Calculated properties

DFT-r2SCAN run on CaGd2O4 (Pnma) finished: upper limit of the phonon spectrum = 623 cm⁻¹, mean vibrational frequency = 273 cm⁻¹, Debye temperature from the first moment of the phonon density of states = 523 K, widest phononic band gap = 23 cm⁻¹, vibrational zero-point energy = 50.7 meV per atom, specific heat at constant volume at 298 K = 0.353 J g⁻¹ K⁻¹
DFT-r2SCAN run on NbO4Pr (C2/c) finished: upper limit of the phonon spectrum = 837 cm⁻¹, frequency of the uppermost LO branch as q → 0 = 837 cm⁻¹, mean vibrational frequency = 350 cm⁻¹, Debye temperature from the first moment of the phonon density of states = 672 K, widest phononic band gap = 106 cm⁻¹, vibrational zero-point energy = 65.1 meV per atom
DFT-r2SCAN run on F6LiNaSi (P312) finished: upper limit of the phonon spectrum = 842 cm⁻¹, frequency of the uppermost LO branch as q → 0 = 842 cm⁻¹, mean vibrational frequency = 365 cm⁻¹, Debye temperature from the first moment of the phonon density of states = 699 K, widest phononic band gap = 116 cm⁻¹, vibrational zero-point energy = 67.8 meV per atom
DFT-r2SCAN run on ZrAl3-type MnPd3 finished: upper limit of the phonon spectrum = 232 cm⁻¹, mean vibrational frequency = 147 cm⁻¹, Debye temperature from the first moment of the phonon density of states = 281 K, widest phononic band gap = 0 cm⁻¹, vibrational zero-point energy = 27.3 meV per atom, specific heat at constant volume at 298 K = 0.255 J g⁻¹ K⁻¹
DFT-r2SCAN run on Cu2Yb (Imma) finished: upper limit of the phonon spectrum = 199 cm⁻¹, mean vibrational frequency = 119 cm⁻¹, Debye temperature from the first moment of the phonon density of states = 229 K, widest phononic band gap = 0 cm⁻¹, vibrational zero-point energy = 22.2 meV per atom, specific heat at constant volume at 298 K = 0.242 J g⁻¹ K⁻¹
DFT-r2SCAN run on FGeO4P (Pnma) finished: upper limit of the phonon spectrum = 1224 cm⁻¹, frequency of the uppermost LO branch as q → 0 = 1224 cm⁻¹, mean vibrational frequency = 498 cm⁻¹, Debye temperature from the first moment of the phonon density of states = 956 K, widest phononic band gap = 323 cm⁻¹, vibrational zero-point energy = 92.7 meV per atom
DFT-r2SCAN run on Mg2N4SiTi (Pmn2_1) finished: upper limit of the phonon spectrum = 927 cm⁻¹, frequency of the uppermost LO branch as q → 0 = 927 cm⁻¹, mean vibrational frequency = 475 cm⁻¹, Debye temperature from the first moment of the phonon density of states = 912 K, widest phononic band gap = 16 cm⁻¹, vibrational zero-point energy = 88.4 meV per atom
r2SCAN+rVV10 run on CrPS4 (C2/m) finished: upper limit of the phonon spectrum = 620 cm⁻¹, frequency of the uppermost LO branch as q → 0 = 620 cm⁻¹, mean vibrational frequency = 283 cm⁻¹, Debye temperature from the first moment of the phonon density of states = 542 K, widest phononic band gap = 90 cm⁻¹, vibrational zero-point energy = 52.5 meV per atom
r2SCAN+rVV10 run on NNaSn (P6_3mc) finished: upper limit of the phonon spectrum = 543 cm⁻¹, mean vibrational frequency = 259 cm⁻¹, Debye temperature from the first moment of the phonon density of states = 496 K, widest phononic band gap = 145 cm⁻¹, vibrational zero-point energy = 48.1 meV per atom, specific heat at constant volume at 298 K = 0.411 J g⁻¹ K⁻¹
r2SCAN+U run on AgCuF6Fe (C2/c) finished: upper limit of the phonon spectrum = 551 cm⁻¹, frequency of the uppermost LO branch as q → 0 = 551 cm⁻¹, mean vibrational frequency = 249 cm⁻¹, Debye temperature from the first moment of the phonon density of states = 477 K, widest phononic band gap = 27 cm⁻¹, vibrational zero-point energy = 46.2 meV per atom
DFT-r2SCAN run on YRu2Ge2 (I4/mmm) finished: upper limit of the phonon spectrum = 296 cm⁻¹, mean vibrational frequency = 179 cm⁻¹, Debye temperature from the first moment of the phonon density of states = 344 K, widest phononic band gap = 0 cm⁻¹, vibrational zero-point energy = 33.4 meV per atom, specific heat at constant volume at 298 K = 0.266 J g⁻¹ K⁻¹
DFT-r2SCAN run on As3NSn2Zn2 (C2) (remark: may be too low, without LO-TO splitting) finished: upper limit of the phonon spectrum = 530 cm⁻¹